Calculated properties

Within PET-MAD-S 1.6+D3(BJ) (machine-learned potential), BGa₄InP₆ [P3m1] is found to have a volume of 19.3 A^3/atom.
In₉Mo₂Nb [Fmmm] was studied in r²SCAN, where its mass per unit volume equals 8.964 g/cm3, its mean nearest-neighbor separation equals 2.941 Å, its lattice parameter a equals 5.911 Å, its lattice parameter b equals 9.303 Å, its cell length c equals 17.76 Å and its mean interatomic distance between molybdenum and its 12 nearest neighbouring atoms equals 3.066 Å.
Within HSE06, SnSe2O6 [P21/c] (+1.2% biaxial strain in the (100) plane) (remark: without LO-TO splitting) is found to have a highest optical phonon frequency at Γ of 919 cm^-1.
Within r²SCAN, Si₃Sn₇ [R3m] is found to have an elastic stiffness c44 of 28.58 GPa, a Hill-averaged Poisson ratio of 0.249, a calculated Vickers hardness (empirical relation) of 4.776 GPa, a speed of sound (longitudinal, polycrystalline) of 4.345 km s⁻¹, a speed of sound (shear waves, polycrystal) of 2.513 km s⁻¹ and a Debye temperature from elastic wave velocities of 266.3 K.